{"formula": "molybdenum phosphide (10-11) (P-6m2)/boron nitride (0001) (P63/mmc) interface", "xc": "r2SCAN+rVV10", "remark": "this method failed a lab check: work of separation", "work of separation [J m-2]": 0.550}
{"formula": "beryllium fluoride (10-10) (P3121)/zinc metavanadate (001) (C2/m) interface, lattice match 2", "xc": "r2SCAN+rVV10", "work of separation [J m-2]": 1.12, "shortest distance across the interface [Å]": 1.60, "interface dipole potential step ΔV [eV]": 1.74}